Formula & Symmetry & System & Functional & Remark & Electrical resistivity at 300 K [μΩ cm] \\
\hline
Ti$_{2}$W$_{2}$GeSi$_{7}$ & No. 99 & - & PBEsol & - & 18 \\
Nb2TaMo & C2/m & on the lattice of Nb2WMo & r²SCAN & - & 13 \\
ZnRuMg & No. 74 & - & r²SCAN & - & 16 \\
InAgAuCu & No. 131 & - & PBEsol & - & 7 \\
ZnLa$_{2}$Si & No. 225 & fixed La$_{2}$AgSi cell & r²SCAN & - & 47 \\
WTiC & No. 157 & - & PBEsol & - & 61 \\
WV$_{2}$TiN$_{4}$ & No. 156 & - & PBEsol & doubtful & 42 \\
AuPtCa$_{2}$N & No. 123 & - & r²SCAN & doubtful & 14 \\
CuZrTi & No. 107 & - & PBEsol & - & 27 \\
PtSrBa & No. 107 & fixed BaSrCu cell & r²SCAN & doubtful & 62 \\
Nb$_{3}$W$_{2}$C$_{5}$ & No. 187 & fixed W$_{2}$Mo$_{3}$C$_{5}$ cell & r²SCAN & - & 31 \\
GaZr$_{3}$Hf$_{2}$ & No. 123 & - & r²SCAN & - & 68 \\